MnNi₃ (100) surface (I4/mmm, No. 139), slab thickness = 3.5 Å; r²SCAN (remark: not the ground state); N(E) within ~0.2 eV of EF 1.000 states/eV per atom; electron spin polarization in an energy window around EF -67.00 %; maximum spin magnetic moment on a single atom 4.101 Bohr magnetons
MgSnO₂ (Pmm2, No. 25), freestanding sheet, 1-layer-thick film; SCAN+rVV10 (remark: doubtful); valence band maximum below the vacuum level 4.76 eV
Fe₃Co (P4/nmm, No. 129); SevenNet-l3i5 (machine-learned potential); enthalpy of formation -0.12 eV/atom
ordered W₀.₄Mo₀.₆N (P6̄m2, No. 187); WC; N(E) within ~0.4 eV of EF 0.587 states/eV per atom
Cd₂ZnS₂Te (112̄0) surface (P3m1, No. 156), slab thickness = 6.2 Å; HSE06; CBM depth below vacuum 3.60 eV
VW₃ (Fm3̄m, No. 225); r²SCAN; volume 15.3 Å^3/atom
BaSrGeSe4 (P21/m), Te substituting for Se (site 2 of 3), 1 in 16; HSEsol; theoretical largest eigenvalue gap in the neighborhood of the Fermi level 2.306 eV; theoretical occupied-unoccupied gap 2.306 eV
CaMoO₄ (calcium molybdate) (C2/m, No. 12), Lu substituting for Ca (site 1 of 2), 1 of 4 replaced; vdW-DF-cx; total spin moment ms of the cell 0.926 Bohr magnetons; maximum spin magnetic moment on a single atom 0.244 Bohr magnetons